Simulation summary

When InGa2PBi2 (I-4m2, tetragonal) is calculated with DFT-PBEsol, the volume is 29 Å³/atom. We ran PBE+D3(BJ) on HfPtSe4 (P2/m, monoclinic) and found that its volume is 22 Å³/atom. When Ba2TiSnO6 (Pmm2, orthorhombic) is calculated with optB86b-vdW, the volume is 14 Å³/atom. When TiSnSi2O8 (P3, trigonal) is calculated with MACE-MPA-0 (machine-learned potential), the volume is 19 Å³/atom. When CSi7 (Pm, monoclinic) is calculated with GFN1-xTB (tight binding), the volume is 19 Å³/atom. We ran PBE+D3(BJ) on MoNbS4 (P-6m2, hexagonal) ((0001) plane strained biaxially by +1.2%) and found that its volume is 18 Å³/atom. When NbMo (Cmmm, orthorhombic) is calculated with DFT-r2SCAN, the volume is 17 Å³/atom. When HfTiGe2Si2 (C2, monoclinic) ([001] axis strained uniaxially by -0.8%) is calculated with DFT-PBE, the volume is 16 Å³/atom.